First-principles data

LaF3(0001), ligand transfer F* + TiCl4 → Cl* + TiFCl3, which hands Cl to a top La atom (originally bonded to 9 F; already with 1 Cl in place of as many F), 1.33 nm² cell | rev-vdW-DF2//r2SCAN+rVV10 (remark: not checked against measurements; other bonds change too) | adsorption energy before reaction (negative if bound): -0.97 eV | reaction energy (from the separated reactants to the separated products): -0.28 eV | reaction energy (from the separated reactants to the adsorbed products, before desorption): -1.22 eV | desorption energy of the gaseous product: 0.94 eV
hydroxylated monoclinic ZrO2(-111), with 2.3 terminal OH, 2.3 bridging OH and 2.3 H2O per nm², reaction O-H* + Si2Cl6 → O-Si(SiCl3)Cl2* + HCl (first ligand exchange; SiCl3 = trichlorosilyl), 1.33 nm² cell | r2SCAN+rVV10 (remark: not checked against measurements) | adsorption energy before reaction (negative if bound): -0.65 eV | reaction energy (from the separated reactants to the separated products, at the best site found): -0.96 eV
bare amorphous InGaZnO4, reaction ZrCl4 → ZrCl3* + Cl* (dissociative adsorption), 1.16 nm² cell | HSE06-D3(BJ)//r2SCAN+rVV10 (remark: not checked against measurements; one patch of a glass that a learned potential made) | adsorption energy before reaction (negative if bound): -3.86 eV | reaction energy (from the separated reactants to the product): -3.49 eV | reaction energy (from the separated reactants to the product, at the best site found): -4.03 eV
α-cristobalite SiO2(101) with an F coverage of 4.9 nm⁻², ligand transfer F* + SiBr(CH3)3 → Br* + SiF(CH3)3, which hands Br to a top Si atom (originally bonded to 3 O and 1 F), lateral cell area of 1.63 nm² | r2SCAN+rVV10 (remark: not checked against measurements) | adsorption energy before reaction (negative if bound): -0.44 eV | reaction energy (from the separated reactants to the separated products): 0.19 eV | reaction energy (from the separated reactants to the adsorbed products, before desorption): -0.16 eV | desorption energy of the gaseous product: 0.34 eV